Computed values

crystal  symmetry  case  functional  theoretical smallest direct gap [eV]
MgCd2ZnSe4  I-4  -1.2% biaxial strain in the (001) plane  HSE06@PBE  1.956